Formula; Case; Theory; Remark; Result
CH3C(CH)NC(CH3)(O)NC(CH2)CH2* fragmentation step giving CH3C(CH)NC(CH3)O* + CH2C(CH2)N* on an Cu(111) slab; -; rev-vdW-DF2; not checked against measurements; reaction energy (each species adsorbed separately) -0.34 eV
the reaction H2O* + O* → 2 OH* on Ru(0001) precovered with 11.8 O per nm²; 1.02 nm² cell; rev-vdW-DF2; "not checked against measurements; the layer rearranges into a higher form than its reference, and a lower one may exist"; reaction energy (each species adsorbed separately) 0.38 eV
pristine W(110); "reaction MoOF4 → MoF4* + O* at a full inhibitor layer of acetylacetone (enol) (bound by Hacac → C5H7O2* + ½ H2; 2.7 per nm²), simulation cell cross-section 1.48 nm²"; optB88-vdW//r2SCAN+rVV10; not checked against measurements; reaction energy (from the separated reactants to the adsorbed products) -0.88 eV
amorphous SiO2 surface bearing 4.1 OH groups per nm²; "reaction hexyne → C6H10(HO)* (in which the surface's Si-O bond parts, with what it took from the surface in brackets; hexyne = 3-hexyne), simulation cell cross-section 1.45 nm²"; r2SCAN+rVV10; "not checked against measurements; one patch of a glass that a learned potential made; the slab has a lower form"; reaction energy (from the separated reactants to the adsorbed products, with the surface annealed) -0.95 eV
amorphous SiBCN with 8 at.% H (Si28B24N54C8H10 model); reaction Si-N + HF → Si-F + H-N of one molecule with one Si-N bond, for one typical Si–N bond of length 1.67 Å, Si bound to 3 N and 1 C, departing N bound to 3 Si, Si–N–Si angles of 124° and 140° to this bond; r2SCAN on r2SCAN+rVV10 geometries; "the same calculation in r2SCAN+rVV10 missed its lab check on reaction energies; the glass is a bond-switching model; other bonds change too; this glass's gap and easiest reactions may be those of defects; the molecule falls apart with no barrier; the attacked bond doesn't fully break"; reaction energy (from the free gas and the empty glass, negative if favourable) 0.35 eV
reaction Si3H8* + Cl* → SiH3SiH2SiH2* + HCl* on Ni/Si-terminated NiSi(010) (axes b < a < c); -; rev-vdW-DF2; "not checked against measurements; an adsorbate has partly split"; reaction energy (each species adsorbed separately) 1.01 eV
reaction of adsorbed IrCl3 with adsorbed H to give adsorbed IrCl2 and HCl on silicon-terminated IrSi(011) (lattice constants b < a < c); -; r2SCAN+rVV10//rev-vdW-DF2; "this method puts whole depositions too far uphill; a bond is so stretched that an adsorbate may be little more than its pieces"; reaction energy (each species adsorbed separately) 0.62 eV
the reaction Al(CH3)2* → Al(CH3)* + CH3* on Mo(111); -; rev-vdW-DF2; this method puts whole depositions too far uphill; reaction energy (each species adsorbed separately) -0.05 eV